Relaxed structures from a DFT study of these cases:
- an O vacancy with added N near the interface of amorphous HfO2 on amorphous In3GaZn2O8
- an O vacancy near the interface of amorphous HfO2 on amorphous In3GaZn2O8

They can include metastable forms and reference structures, such as a clean host or a free molecule. Learned potentials proposed many of the starting structures, and made any amorphous part.

A periodic cell (Ga10Hf40In30NO159Zn20, charge +5), relaxed in HSE06:
260
Lattice="11 0 0 0 11 0 0 0 26.6804" pbc="T T T"
O 5.267 3.379 0.024
O 4.382 5.868 0.331
In 1.753 9.281 0.256
O 5.086 10.995 0.522
Ga 0.864 4.099 0.738
O 3.507 8.335 0.76
In 9.67 1.843 0.926
O 10.564 5.427 0.931
Zn 5.015 1.809 1.087
O 0.483 7.8 1.141
O 7.069 5.394 1.426
Zn 6.98 7.473 1.368
O 7.479 9.671 1.452
O 8.934 7.389 1.615
In 9.652 9.431 1.791
O 0.618 2.636 1.916
O 0.736 10.229 1.926
In 1.906 0.971 1.967
Zn 5.792 4.083 2.011
O 1.985 5.063 1.994
In 4.856 9.544 1.992
In 3.683 6.565 2.103
Zn 7.234 0.431 2.202
In 8.93 5.285 2.307
O 3.558 2.171 2.448
Ga 0.787 6.466 2.405
O 9.275 0.44 2.471
O 6.412 2.245 2.482
O 5.438 7.652 2.742
O 9.185 3.235 2.757
O 3.149 10.455 3.004
Zn 3.053 3.846 3.28
O 4.67 5.023 3.349
O 2.173 7.325 3.367
O 5.824 10.691 3.567
O 10.582 5.92 3.679
In 1.573 9.245 3.674
Zn 4.321 0.914 3.81
Zn 7.751 2.417 3.857
In 0.018 3.468 3.935
O 10.317 9.134 3.939
O 8.029 5.646 4.234
O 0.728 1.375 4.273
In 6.007 6.452 4.376
In 10.021 0.191 4.479
In 9.347 7.399 4.668
O 8.073 0.652 4.933
O 1.903 3.951 4.86
O 7.357 8.047 4.963
In 6.694 9.911 5.302
O 3.678 1.574 5.494
O 7.105 3.05 5.604
O 9.854 3.699 5.64
Ga 8.113 4.619 5.808
O 1.828 9.273 5.753
O 3.998 6.957 6.02
In 1.647 1.409 6.134
In 2.637 5.3 6.227
O 6.261 5.374 6.165
Zn 5.36 3.504 6.426
O 4.766 9.817 6.379
O 10.758 0.158 6.532
Ga 3.344 8.611 6.524
O 9.946 7.88 6.648
Ga 4.352 0.553 6.877
In 7.695 1.43 6.87
Zn 0.262 9.266 6.927
O 7.424 10.419 7.235
Zn 5.539 6.684 7.34
O 8.773 5.308 7.42
O 5.657 1.702 7.483
O 3.934 4.245 7.454
In 10.585 4.095 7.587
O 1.084 5.614 7.558
O 2.768 0.46 7.809
Ga 8.825 7.085 7.803
O 0.914 2.413 7.883
O 9.092 2.36 8.053
O 7.122 7.698 8.165
O 2.877 8.265 8.322
In 10.524 0.811 8.507
Zn 1.78 6.744 8.934
O 0.412 9.806 8.907
In 6.902 9.655 9.053
O 5.098 6.463 9.211
Zn 2.2 2.14 9.332
In 2.68 10.022 9.382
Zn 5.485 1.353 9.468
In 4.492 4.475 9.48
In 8.159 3.221 9.745
O 10.096 4.282 9.739
O 9.131 7.054 9.741
O 4.943 10.461 9.684
O 7.336 1.231 9.812
O 4.069 2.526 9.881
O 6.667 4.572 10
In 7.036 6.638 10.108
O 8.768 9.804 10.066
Ga 10.38 8.923 10.203
O 2.852 5.741 10.315
O 10.374 1.154 10.527
O 0.566 7.382 10.472
Ga 10.369 5.912 10.556
O 2.324 0.556 10.67
In 4.175 7.318 10.828
O 6.139 8.511 10.856
O 1.613 2.998 11.091
In 8.525 0.521 11.348
O 3.188 9.007 11.393
Ga 5.065 10.015 11.568
In 10.657 2.98 11.727
O 8.575 2.765 11.796
Zn 0.831 0.365 11.862
In 3.61 1.864 11.915
O 10.97 9.562 11.946
In 2.109 4.755 12.034
O 5.44 0.79 12.234
O 4.005 3.899 12.202
O 10.827 5.144 12.152
O 7.935 6.266 12.333
O 5.151 6.594 12.539
In 1.435 8.149 12.584
N 8.162 7.378 12.761
O 8.108 10.576 13.123
O 10.792 1.365 13.222
Zn 8.072 3.853 13.242
Ga 4.94 4.951 13.311
O 2.143 6.344 13.374
O 2.558 0.905 13.477
O 5.132 9.69 13.462
O 10.624 7.458 13.71
In 9.709 9.303 13.709
O 1.202 3.818 13.841
O 6.378 4.035 13.897
Zn 5.592 7.873 13.897
O 7.769 7.594 13.974
Hf 6.24 0.341 14.271
Hf 0.082 5.58 14.343
Zn 3.308 10.268 14.35
O 9.395 4.376 14.46
O 2.292 8.642 14.456
Hf 1.272 2.065 14.64
Zn 9.694 0.803 14.939
O 4.255 5.207 15.017
O 5.201 1.885 15.153
O 10.844 10.183 15.217
Hf 3.037 6.905 15.335
O 7.886 0.461 15.492
O 4.852 7.842 15.647
O 10.617 2.242 15.795
Zn 8.281 6.615 15.792
Hf 5.764 3.888 15.883
O 1.482 5.733 15.886
O 5.444 10.547 15.948
O 2.496 2.446 16.178
O 10.038 5.941 16.171
O 2.711 10.829 16.159
O 7.526 2.87 16.403
O 6.803 5.514 16.443
Hf 9.379 3.8 16.505
Hf 1.164 9.6 16.745
Hf 4.179 1.127 16.822
O 7.647 8.03 16.943
O 2.269 7.85 17.105
Hf 5.753 8.882 17.173
Hf 7.774 1.037 17.428
O 4.562 3.404 17.406
O 10.665 8.223 17.474
O 0.161 4.125 17.622
Hf 0.61 6.384 17.688
O 9.411 10.751 17.739
Hf 2.058 3.34 17.915
O 5.873 1.243 18.212
O 9.276 2.178 18.228
O 8.67 4.738 18.152
Hf 7.034 5.986 18.433
O 5.29 7.38 18.433
Hf 8.952 8.85 18.41
O 4.418 9.891 18.449
O 7.126 10.038 18.448
O 1.181 10.63 18.459
O 3.313 1.808 18.634
O 2.187 5.193 18.727
O 0.911 2.152 19.133
Hf 10.477 0.602 19.271
O 5.998 4.729 19.378
Hf 5.191 2.933 19.465
Hf 10.084 3.734 19.487
O 10.696 5.895 19.528
O 8.298 7.212 19.496
Hf 3.666 8.176 19.511
O 1.565 7.738 19.747
O 9.985 9.499 20.038
Hf 5.87 10.704 20.016
Hf 2.469 0.698 20.129
O 6.84 2.341 20.416
O 4.5 1.055 20.697
O 9.821 1.997 20.709
O 8.683 4.549 20.703
Hf 1.566 5.804 20.672
O 3.667 6.546 20.693
O 2.709 9.751 20.769
O 5.046 9.039 20.885
O 0.615 0.21 21.018
O 0.495 4.021 21.053
O 4.34 3.678 21.187
Hf 9.313 6.378 21.168
Hf 0.706 9.084 21.206
O 7.319 10.616 21.32
O 2.304 1.943 21.739
Hf 7.472 3.441 21.916
O 0.145 7.003 21.871
Hf 0.314 2.17 22.11
O 8.04 7.645 22.074
Hf 4.44 5.492 22.285
O 6.461 5.198 22.39
O 2.289 5.631 22.561
Hf 3.9 9.155 22.641
Hf 8.247 9.553 22.637
Hf 4.162 2.16 22.69
O 1.978 8.569 22.83
O 10.258 9.406 22.806
O 4.228 0.05 23.124
O 8.936 5.451 23.075
O 6.225 2.344 23.216
O 8.915 2.666 23.22
O 4.833 7.404 23.272
O 0.629 0.704 23.731
O 4.098 4.046 23.688
O 0.453 3.273 23.825
Hf 7.308 6.618 23.785
Hf 1.388 6.87 23.844
O 7.34 8.679 24.245
O 8.659 10.943 24.224
Hf 9.75 4.242 24.528
Hf 7.586 1.717 24.64
O 3.262 1.839 24.601
Hf 10.549 10.264 24.691
O 6.163 0.241 24.943
O 10.972 5.928 24.928
O 3.735 9.214 24.851
O 5.789 5.837 24.985
O 2.858 6.311 25.058
Hf 4.156 0.12 25.271
Hf 1.206 1.925 25.271
O 0.626 8.518 25.257
O 8.056 3.526 25.448
O 8.45 6.276 25.503
Hf 3.881 4.405 25.647
Hf 4.535 7.433 25.595
Hf 7.344 9.922 26.049
O 10.896 0.587 26.202
O 10.618 3.153 26.202
O 9.346 9.174 26.218
O 2.195 3.551 26.274
Zn 6.922 4.844 26.258
Hf 10.091 7.145 26.369
O 2.424 0.325 26.539
O 6.091 8.342 26.518
O 7.99 0.983 26.611

A periodic cell (Ga10Hf40In30NO159Zn20, charge +4, net moment 1 μB), relaxed in HSE06:
260
Lattice="11 0 0 0 11 0 0 0 26.6804" pbc="T T T"
O 5.263 3.375 0.021
O 4.378 5.865 0.326
In 1.746 9.273 0.253
O 5.07 10.996 0.519
Ga 0.864 4.091 0.736
O 3.506 8.334 0.753
In 9.672 1.838 0.929
O 10.557 5.419 0.931
Zn 5.015 1.808 1.093
O 0.479 7.794 1.134
O 7.072 5.393 1.423
Zn 6.973 7.47 1.369
O 7.468 9.674 1.451
O 8.928 7.39 1.606
In 9.645 9.429 1.792
In 1.908 0.965 1.95
O 0.616 2.625 1.915
O 0.728 10.226 1.921
Zn 5.79 4.089 2.01
O 1.981 5.063 1.987
In 4.851 9.546 1.992
In 3.68 6.564 2.098
Zn 7.229 0.431 2.216
In 8.928 5.29 2.321
Ga 0.782 6.464 2.404
O 9.267 0.438 2.477
O 3.554 2.168 2.454
O 6.424 2.254 2.474
O 5.431 7.654 2.742
O 9.188 3.239 2.775
O 3.134 10.45 2.999
Zn 3.054 3.849 3.288
O 4.671 5.029 3.348
O 2.169 7.332 3.356
O 5.807 10.701 3.57
O 10.57 5.939 3.679
In 1.558 9.245 3.683
Zn 4.287 0.902 3.831
Zn 7.741 2.431 3.873
O 10.305 9.138 3.939
In 0.017 3.467 3.96
O 8.016 5.658 4.245
O 0.697 1.382 4.303
In 5.987 6.47 4.403
In 9.997 0.19 4.496
In 9.332 7.407 4.686
O 1.9 3.993 4.85
O 8.052 0.666 4.946
O 7.341 8.069 4.952
In 6.669 9.925 5.318
O 3.623 1.554 5.503
O 7.102 3.069 5.621
O 9.854 3.721 5.66
Ga 8.114 4.636 5.826
O 1.807 9.262 5.763
O 4 6.964 6.04
In 1.604 1.367 6.175
O 6.263 5.399 6.187
In 2.631 5.307 6.255
O 4.74 9.825 6.378
Zn 5.371 3.537 6.472
Ga 3.328 8.611 6.548
O 10.722 0.142 6.555
O 9.912 7.889 6.659
Ga 4.323 0.559 6.892
In 7.674 1.443 6.895
Zn 0.247 9.252 6.957
O 7.386 10.434 7.248
O 8.77 5.323 7.436
Zn 5.532 6.67 7.405
O 5.628 1.716 7.481
O 3.944 4.283 7.486
In 10.572 4.106 7.626
O 1.074 5.62 7.572
O 2.738 0.439 7.814
Ga 8.803 7.098 7.84
O 0.878 2.401 7.909
O 9.079 2.371 8.07
O 7.104 7.694 8.218
O 2.844 8.266 8.339
In 10.469 0.784 8.544
O 0.385 9.793 8.93
Zn 1.735 6.744 8.975
In 6.875 9.655 9.071
O 5.094 6.488 9.274
Zn 2.148 2.157 9.368
In 2.65 10.025 9.405
Zn 5.457 1.369 9.479
In 4.489 4.489 9.533
O 9.165 7.149 9.741
O 4.9 10.483 9.675
O 7.306 1.283 9.822
In 8.156 3.256 9.769
O 10.073 4.342 9.772
O 4.027 2.53 9.878
O 6.65 4.586 9.971
O 8.765 9.891 10.021
In 7.024 6.661 10.246
Ga 10.327 8.899 10.217
O 2.832 5.746 10.326
O 0.57 7.386 10.533
O 10.347 1.19 10.552
Ga 10.318 5.956 10.642
O 2.274 0.562 10.684
In 4.13 7.337 10.858
O 6.115 8.573 10.866
O 1.601 3.013 11.127
In 8.489 0.57 11.357
O 3.165 9.035 11.43
Ga 5.043 10.034 11.573
O 8.568 2.845 11.821
In 10.645 3.002 11.773
Zn 0.774 0.349 11.863
In 3.582 1.88 11.92
O 10.911 9.548 11.967
In 2.109 4.783 12.057
O 5.417 0.8 12.222
O 4.014 3.921 12.179
O 10.88 5.16 12.197
O 8.086 6.212 12.159
O 5.192 6.6 12.496
N 8.28 7.414 12.673
In 1.419 8.187 12.653
Zn 8.105 4.207 13.107
O 8.073 10.597 13.11
O 10.811 1.383 13.236
Ga 4.96 4.971 13.289
O 2.235 6.393 13.388
O 2.58 0.911 13.496
O 5.137 9.691 13.469
In 9.607 9.206 13.696
O 6.411 4.048 13.841
O 10.719 7.458 13.819
O 1.251 3.83 13.879
Zn 5.755 7.875 13.854
O 7.77 7.543 13.951
Hf 6.255 0.337 14.248
Hf 0.115 5.578 14.391
Zn 3.353 10.27 14.363
O 9.422 4.393 14.464
O 2.263 8.683 14.561
Hf 1.295 2.063 14.654
Zn 9.709 0.775 14.91
O 4.292 5.208 15.008
O 5.221 1.892 15.114
O 10.801 10.13 15.182
Hf 3.091 6.908 15.342
O 7.899 0.415 15.488
O 4.9 7.852 15.594
Zn 8.321 6.631 15.685
O 10.624 2.224 15.796
Hf 5.82 3.873 15.821
O 1.529 5.746 15.922
O 5.447 10.564 15.95
O 2.706 10.887 16.149
O 2.522 2.49 16.182
O 10.058 5.926 16.214
O 7.551 2.831 16.387
O 6.886 5.477 16.393
Hf 9.38 3.789 16.489
Hf 1.193 9.579 16.665
Hf 4.21 1.163 16.802
O 7.655 7.983 16.941
Hf 5.767 8.87 17.144
O 2.34 7.858 17.152
Hf 7.789 1.005 17.411
O 4.654 3.363 17.368
O 10.7 8.217 17.455
O 0.161 4.104 17.631
Hf 0.631 6.386 17.703
O 9.42 10.72 17.723
Hf 2.044 3.332 17.921
O 5.896 1.219 18.223
O 9.29 2.137 18.231
O 8.667 4.684 18.169
Hf 7.06 5.975 18.377
O 5.282 7.36 18.386
Hf 8.97 8.822 18.376
O 4.428 9.871 18.437
O 7.139 10.006 18.429
O 1.191 10.61 18.418
O 3.337 1.828 18.628
O 2.201 5.173 18.74
O 0.925 2.12 19.129
Hf 10.494 0.567 19.244
O 5.998 4.747 19.347
Hf 5.222 2.937 19.441
Hf 3.643 8.146 19.446
Hf 10.074 3.7 19.482
O 10.695 5.868 19.53
O 8.31 7.186 19.477
O 1.54 7.703 19.728
O 9.99 9.471 20.021
Hf 5.866 10.666 19.986
Hf 2.484 0.672 20.089
O 6.856 2.369 20.42
O 4.515 1.03 20.68
O 9.839 1.96 20.705
O 8.704 4.526 20.722
Hf 1.56 5.78 20.673
O 3.654 6.545 20.685
O 2.71 9.717 20.731
O 5.044 9.006 20.855
O 0.636 0.18 20.997
O 0.51 3.99 21.044
O 4.352 3.666 21.172
Hf 9.31 6.365 21.153
Hf 0.708 9.064 21.186
O 7.314 10.6 21.302
O 2.32 1.913 21.713
Hf 7.468 3.448 21.93
O 0.139 6.983 21.874
Hf 0.334 2.142 22.087
O 8.04 7.638 22.064
Hf 4.434 5.478 22.263
O 6.455 5.201 22.384
O 2.289 5.618 22.562
Hf 3.906 9.134 22.603
Hf 8.246 9.547 22.621
Hf 4.169 2.14 22.667
O 1.98 8.554 22.812
O 10.258 9.401 22.794
O 4.236 0.026 23.107
O 8.923 5.441 23.079
O 6.223 2.334 23.22
O 8.909 2.655 23.225
O 4.836 7.392 23.263
O 0.637 0.687 23.721
O 4.097 4.033 23.676
O 0.451 3.252 23.81
Hf 7.3 6.617 23.777
Hf 1.385 6.864 23.836
O 7.336 8.678 24.233
O 8.656 10.936 24.215
Hf 9.753 4.226 24.516
Hf 7.586 1.711 24.64
O 3.258 1.819 24.579
Hf 10.547 10.256 24.678
O 3.731 9.202 24.839
O 6.162 0.233 24.944
O 10.967 5.919 24.922
O 5.785 5.828 24.983
O 2.855 6.305 25.053
O 0.623 8.511 25.248
Hf 4.154 0.105 25.256
Hf 1.207 1.916 25.26
O 8.058 3.523 25.447
O 8.439 6.287 25.502
Hf 3.885 4.401 25.635
Hf 4.532 7.428 25.586
Hf 7.345 9.915 26.044
O 10.892 0.583 26.19
O 10.621 3.147 26.197
O 9.345 9.171 26.215
O 2.198 3.542 26.266
Zn 6.929 4.846 26.254
Hf 10.085 7.137 26.366
O 2.42 0.317 26.529
O 6.091 8.335 26.51
O 7.995 0.977 26.606

A periodic cell (Ga10Hf40In30O160Zn20), relaxed in r2SCAN:
260
Lattice="11 0 0 0 11 0 0 0 26.6804" pbc="T T T"
O 4.365 5.722 0.31
In 1.743 9.25 0.286
O 5.078 10.982 0.485
Ga 0.841 4.08 0.734
O 3.507 8.255 0.716
O 10.5 5.376 0.88
In 9.634 1.828 0.954
Zn 5.101 1.849 1.065
O 0.455 7.747 1.125
O 7.01 5.298 1.439
Zn 6.931 7.407 1.408
O 8.878 7.345 1.55
O 7.413 9.667 1.478
In 9.642 9.368 1.825
O 0.578 2.6 1.874
O 0.73 10.185 1.928
In 1.878 0.954 2.018
O 1.96 5.036 1.986
In 4.88 9.517 1.982
In 3.697 6.486 2.098
In 8.903 5.287 2.344
Zn 7.267 0.374 2.423
O 3.581 2.175 2.394
Ga 0.797 6.46 2.434
O 9.271 0.381 2.464
O 6.426 2.244 2.51
Zn 5.931 4.092 2.46
O 5.417 7.603 2.74
O 9.159 3.22 2.769
O 3.146 10.415 2.968
Zn 3.043 3.788 3.344
O 2.196 7.315 3.35
O 4.621 5.028 3.488
O 5.794 10.68 3.594
O 10.563 5.893 3.666
Zn 4.299 0.901 3.8
In 1.593 9.23 3.789
Zn 7.765 2.489 3.958
In 10.991 3.487 3.994
O 10.33 9.065 3.953
O 0.648 1.381 4.27
O 7.962 5.633 4.275
In 9.978 0.127 4.53
In 5.906 6.56 4.593
In 9.321 7.364 4.771
O 7.355 8.124 4.833
O 8.041 0.737 4.89
O 1.886 3.971 4.871
O 3.479 1.423 5.415
In 6.701 9.949 5.385
O 7.119 3.134 5.683
O 9.854 3.842 5.721
O 1.87 9.052 5.881
Ga 8.119 4.697 5.953
O 4.154 6.933 6.063
In 1.516 1.358 6.199
In 2.677 5.322 6.248
O 6.367 5.473 6.35
O 4.79 9.784 6.429
O 10.737 0.032 6.563
Ga 3.446 8.522 6.672
Ga 4.233 0.51 6.825
O 9.863 7.812 6.754
In 7.673 1.509 6.935
Zn 5.565 3.634 6.937
Zn 0.265 9.124 6.988
O 7.629 10.464 7.178
O 5.581 1.592 7.335
O 1.084 5.707 7.535
O 3.934 4.415 7.591
In 10.655 4.12 7.666
O 8.728 5.291 7.699
Zn 5.653 6.596 7.703
O 2.675 0.386 7.785
O 0.845 2.371 7.927
Ga 8.685 7.136 7.985
O 7.035 7.906 8.129
O 9.08 2.373 8.178
O 3.14 8.124 8.539
In 10.272 0.589 8.563
O 0.552 9.645 8.921
O 6.291 3.59 8.965
Zn 1.663 6.72 9.031
In 6.9 9.833 9.023
Zn 5.513 1.584 9.359
Zn 2.058 2.075 9.383
In 2.665 10.043 9.417
O 7.191 0.841 9.716
In 8.178 3.695 9.666
In 4.446 4.431 9.654
O 5.606 6.236 9.668
O 4.759 10.57 9.67
O 10.303 4.351 9.792
O 9.162 7.336 9.844
O 9.014 10.014 9.806
O 3.907 2.45 9.868
Ga 10.418 8.85 10.206
O 2.907 5.834 10.309
O 10.457 1.168 10.541
O 0.57 7.302 10.647
In 4.227 7.485 10.566
O 2.251 0.541 10.772
Ga 10.112 5.938 10.781
O 6.148 8.83 10.871
In 7.179 7.028 11.013
O 1.666 3.044 11.203
O 8.261 5.303 11.25
In 8.497 0.606 11.26
O 3.205 9.027 11.49
Ga 4.998 10.203 11.533
O 8.518 2.731 11.638
In 10.636 3.014 11.606
Zn 0.733 0.339 11.883
In 3.552 1.936 11.908
In 2.121 4.879 12.031
O 10.922 9.545 11.986
O 4.11 4.043 12.07
O 5.424 0.924 12.273
O 10.92 5.151 12.277
O 5.404 6.729 12.448
In 1.474 8.198 12.624
O 8.329 7.723 12.755
Zn 8.156 4.19 12.913
O 8.087 10.725 13.092
O 10.822 1.473 13.224
Ga 5.04 5.092 13.216
O 2.356 6.453 13.407
O 5.106 9.795 13.481
O 2.612 0.989 13.566
In 9.604 9.223 13.685
O 6.482 4.136 13.784
O 1.357 3.93 13.949
O 10.809 7.491 13.901
Zn 5.749 8.003 13.872
O 7.729 7.847 14.136
Hf 6.288 0.383 14.192
Zn 3.341 10.32 14.342
O 9.333 4.484 14.434
Hf 0.098 5.599 14.393
Hf 1.282 2.146 14.623
O 2.252 8.73 14.645
Zn 9.704 0.836 14.807
O 4.336 5.261 14.946
O 5.231 1.94 15.084
O 10.832 10.203 15.176
Hf 3.105 6.929 15.342
O 7.942 0.441 15.474
Zn 8.322 6.663 15.604
O 4.892 7.908 15.602
Hf 5.832 3.9 15.745
O 10.585 2.297 15.767
O 1.537 5.793 15.953
O 5.533 10.63 15.982
O 2.509 2.494 16.194
O 10.036 5.944 16.236
O 2.773 10.885 16.185
O 7.537 2.848 16.366
Hf 9.342 3.832 16.446
O 6.91 5.495 16.356
Hf 1.224 9.601 16.604
Hf 4.239 1.204 16.779
O 7.636 7.97 16.964
Hf 5.767 8.913 17.142
O 2.391 7.883 17.232
O 4.684 3.407 17.329
Hf 7.781 1.002 17.378
O 10.71 8.242 17.425
O 0.137 4.118 17.624
Hf 0.625 6.412 17.711
O 9.418 10.713 17.7
Hf 2.019 3.345 17.914
O 5.896 1.248 18.222
O 9.266 2.127 18.229
O 8.632 4.677 18.168
Hf 7.053 6.005 18.336
O 5.255 7.38 18.367
Hf 8.973 8.821 18.351
O 4.421 9.904 18.438
O 7.146 10.022 18.445
O 1.194 10.629 18.395
O 3.341 1.869 18.622
O 2.192 5.184 18.746
O 0.905 2.121 19.111
Hf 10.48 0.561 19.223
O 5.972 4.802 19.338
Hf 5.221 2.978 19.408
Hf 3.578 8.159 19.369
Hf 10.044 3.696 19.46
O 10.661 5.866 19.52
O 8.297 7.192 19.469
O 1.473 7.702 19.714
O 9.972 9.473 20.007
Hf 5.86 10.68 19.992
Hf 2.474 0.67 20.05
O 6.84 2.403 20.417
O 4.499 1.036 20.669
O 9.816 1.952 20.699
O 8.68 4.519 20.704
Hf 1.525 5.779 20.669
O 3.618 6.587 20.655
O 2.689 9.708 20.695
O 5.04 9.022 20.84
O 0.62 0.172 20.983
O 0.487 3.988 21.032
O 4.29 3.679 21.111
Hf 9.278 6.36 21.152
Hf 0.682 9.067 21.185
O 7.298 10.623 21.327
O 2.289 1.909 21.681
Hf 7.47 3.448 21.946
O 0.102 6.981 21.872
Hf 0.309 2.13 22.088
O 8.012 7.631 22.066
Hf 4.415 5.488 22.207
O 6.427 5.183 22.368
O 2.268 5.636 22.543
Hf 4.14 2.137 22.631
Hf 3.903 9.117 22.581
Hf 8.211 9.543 22.645
O 1.966 8.562 22.8
O 10.228 9.391 22.786
O 4.195 0.019 23.076
O 8.888 5.404 23.058
O 6.184 2.329 23.189
O 8.893 2.628 23.233
O 4.828 7.363 23.236
O 4.047 4.042 23.602
O 0.601 0.671 23.711
O 0.441 3.247 23.792
Hf 7.273 6.597 23.799
Hf 1.365 6.871 23.845
O 7.295 8.664 24.242
O 8.632 10.941 24.21
O 3.218 1.825 24.53
Hf 9.731 4.211 24.526
Hf 7.527 1.708 24.658
Hf 10.508 10.239 24.698
O 3.769 9.184 24.824
O 6.138 0.192 24.896
O 10.949 5.899 24.895
O 5.771 5.789 24.98
O 2.826 6.304 25.04
Hf 4.131 0.109 25.246
O 0.6 8.495 25.24
Hf 1.176 1.884 25.269
O 8.028 3.533 25.435
O 8.425 6.273 25.472
Hf 3.877 4.298 25.581
Hf 4.511 7.378 25.596
Hf 7.292 9.915 26.089
O 10.86 0.55 26.193
O 10.592 3.109 26.163
O 2.168 3.52 26.249
O 9.296 9.154 26.209
O 5.309 3.121 26.318
Zn 6.769 4.69 26.313
Hf 10.051 7.108 26.356
O 2.399 0.304 26.488
O 6.083 8.274 26.522
O 7.957 0.974 26.588
